DFT results

Within PBEsol+D3(BJ)+SOC, BiCs<sub>2</sub>Li<sub>4</sub>Sb (Pmm2) is found to have a lowest optical phonon at the zone centre (negative if imaginary) of 35.83 cm⁻¹.
Cu<sub>2</sub>NaSe<sub>4</sub>V (P-42m) (in the unit cell of AgCu<sub>2</sub>VSe<sub>4</sub>) was studied in BLYP, where its lowest optical phonon at the zone centre (negative if imaginary) equals 42.86 cm⁻¹.
Within r²SCAN+D4, Ba<sub>2</sub>H<sub>6</sub>Zn (P-3m1) (+2.4% biaxial strain in (0001), no Poisson relaxation) is found to have a lowest optical phonon at the zone centre (negative if imaginary) of 95.73 cm⁻¹, a mean electronic relative permittivity of 5.178 and a long-wavelength refractive index (mean over directions) of 2.276.
Within LDA, GaNaO<sub>4</sub>Pb (I-4) (remark: doubtful: it relaxed to a cell whose proportions differ from the given one's by over 8%) is found to have a lowest optical phonon at the zone centre (negative if imaginary) of 143.7 cm⁻¹.
Within r²SCAN, hexagonal zirconium monoxide is found to have a lowest optical phonon at the zone centre (negative if imaginary) of 190.0 cm⁻¹.
As<sub>2</sub>BiCd<sub>2</sub>SbSn<sub>2</sub> (C2) (under an applied pressure of 1 GPa) was studied in PBEsol, where its lowest optical phonon at the zone centre (negative if imaginary) equals 26.58 cm⁻¹.
Within PBEsol, CrMn<sub>2</sub>Ta<sub>2</sub>V (C2/m) is found to have a lowest optical phonon at the zone centre (negative if imaginary) of 143.4 cm⁻¹.
Within MACE-MPA-0 (machine-learned potential), Gd6As2PSb3 (C2/m) is found to have a lowest optical phonon at the zone centre (negative if imaginary) of 71.65 cm⁻¹.